First-principles data

| compound | symmetry | case | functional | result |
|---|---|---|---|---|
| PtNi7Si8 | Cm | +1.5% uniaxial strain along [010] | DFT-PBE | D(E) averaged from about 0.4 eV below to about 0.4 eV above EF 0.296 states/eV per atom; applied uniaxial stress (σ > 0 for tension) 1.607 GPa |
| orthorhombic CaBr2 | - | -1% uniaxial strain along [010] | DFT-PBEsol | lowest optical phonon frequency at Γ (imaginary shown as negative) 36.63 cm-1; relative permittivity εr (electronic contribution, averaged over directions) 3.320; mean long-wavelength refractive index 1.822 |
| MnLi2O2F | Cc, no. 9 | - | DFT-PBE | magnetic moment 0.7 Bohr magnetons per atom |
| intermetallic TiW4 | C2/m, no. 12 | -0.75% uniaxial strain along [010] | EAM (force field) | mean atomic volume 16 A^3/atom |